Simulation summary

a-SiO2 (4.1 OH/nm²), reaction O-H* + AlEt3 → O-AlEt2* + C2H6 (AlEt3 = triethylaluminium) at a full inhibitor layer of (dimethylamino)trimethylsilane (bound by SiMe3(NMe2) + H* → SiC3H9* + C2H7N; 2.8 per nm²), lateral cell area: 1.45 nm²; r2SCAN+rVV10 (remark: not checked against measurements; one patch of a glass that a learned potential made; the slab has a lower form); ETS relative to the separated reactants 0.93 eV; energy barrier with respect to the adsorbed state 1.62 eV; ΔETS, inhibited minus uninhibited surface, each at its best site 1.95 eV; energy change of reaction from isolated reactants to adsorbed products -2.14 eV; ΔE_rxn (separated reactants → separated products) -2.02 eV